## Al4 Co1 Ni2 Pt1 (space group No. 139), neutral Co-on-Pt antisite, 32-site supercell
HSE06 results
density of states within about 0.4 eV of the Fermi level: 0.190 states/eV per atom
spin polarisation near the Fermi level: 18.64 %
net spin moment of the cell: 9.115 μB
largest spin moment on one atom: 1.607 μB

## hexagonal tungsten carbide (space group No. 187), Mg-for-W substitution, 2.78% Mg substitution
HSEsol results
density of states within about 0.4 eV of the Fermi level: 0.144 states/eV per atom

## Nb4Sn3 (space group I4/mmm), Al substituting for Sn (14-fold site), 1 in 15
rev-vdW-DF2 results
density of states within about 0.4 eV of the Fermi level: 0.582 states/eV per atom

## Hf1 Mo2 Si8 W1 (space group No. 65), neutral missing Mo atom, 24-site supercell
PBEsol results
density of states within about 0.4 eV of the Fermi level: 0.312 states/eV per atom

## Pt8 Ti1 (space group No. 139), Ge-for-Pt substitution (next to 11 Pt and 1 Ti), 2.5% Ge substitution
r²SCAN+SOC results
density of states within about 0.4 eV of the Fermi level: 0.772 states/eV per atom

## beta-molybdenum diboride
WC results
density of states within about 0.4 eV of the Fermi level: 0.294 states/eV per atom

## A15 V₃Pd (space group No. 223)
r2SCAN results
density of states within about 0.4 eV of the Fermi level: 1.258 states/eV per atom

## C1 N4 Ti3 V2 (space group No. 107)
r2SCAN results
density of states within about 0.4 eV of the Fermi level: 0.492 states/eV per atom

## Mo2 Ta2 W3 (space group No. 12)
AM05 results
density of states within about 0.4 eV of the Fermi level: 0.541 states/eV per atom

## Ag1 Ca2 Ge4 Pt3 (space group No. 115)
HSE06 results
density of states within about 0.4 eV of the Fermi level: 0.351 states/eV per atom

## Ba1 La1 O6 Ti2 (space group No. 123)
MS1 results
density of states within about 0.4 eV of the Fermi level: 0.279 states/eV per atom

## B1 Pt2 Rh4 Sc2 (space group No. 139)
SOGGA results
density of states within about 0.4 eV of the Fermi level: 0.637 states/eV per atom

## Mo1 Se8 Ta1 W2 (space group No. 8)
N12 results
density of states within about 0.4 eV of the Fermi level: 0.290 states/eV per atom

## B1 Ge2 Mn6 (space group No. 189), neutral missing Mn atom (13-fold site), 27-site supercell
v2-sregTM results
density of states within about 0.4 eV of the Fermi level: 0.754 states/eV per atom
spin polarisation near the Fermi level: -3.96 %
net spin moment of the cell: 48.3 μB
largest spin moment on one atom: 3.098 μB

## Pd12 Ta1 Y3 (space group No. 123)
SOGGA results
density of states within about 0.4 eV of the Fermi level: 0.347 states/eV per atom

## Al5 Fe1 (space group No. 11)
r2SCAN results
density of states within about 0.4 eV of the Fermi level: 0.332 states/eV per atom

## Ca2 La3 Sn3 (space group No. 193), neutral missing Sn atom, 32-site supercell
r²SCAN+rVV10 results
remark: doubtful: the average over energy may be far from the value at the Fermi level itself, and can even change the other way
density of states within about 0.4 eV of the Fermi level: 0.555 states/eV per atom

## C3 Ta3 W1 (space group No. 160), neutral O interstitial, 28-site supercell
OFR2 results
density of states within about 0.4 eV of the Fermi level: 0.367 states/eV per atom

## Pt4NiPd5Cu2 (space group I4/mmm)
PBEsol results
density of states within about 0.4 eV of the Fermi level: 1.272 states/eV per atom
spin polarisation near the Fermi level: -14.40 %
shear modulus (Hill average): 75.89 GPa
Young's modulus (Hill average): 204.6 GPa
highest zone-centre vibration of the computed cell: 238.4 cm⁻¹
largest spin moment on one atom: 0.825 μB

## Cr1 Mo2 W1 Zr2 (space group No. 12)
rSCAN results
density of states within about 0.4 eV of the Fermi level: 0.611 states/eV per atom

## C3 Cr1 Ta2 (space group No. 164), neutral missing Cr atom, 48-site supercell
PBEsol results
density of states within about 0.4 eV of the Fermi level: 0.434 states/eV per atom
spin polarisation near the Fermi level: 16.18 %
net spin moment of the cell: 6.599 μB
largest spin moment on one atom: 1.565 μB

## Pd8PtTe6 (space group Pm), middle pair
OFR2 results
density of states within about 0.4 eV of the Fermi level: 0.551 states/eV per atom

## Al1 In2 Mg9 (space group No. 123), neutral Al self-interstitial, 48-site supercell
v2-sregTM results
density of states within about 0.4 eV of the Fermi level: 0.397 states/eV per atom

## Y5Zr3N8 (space group R-3m)
OFR2 results
density of states within about 0.4 eV of the Fermi level: 0.213 states/eV per atom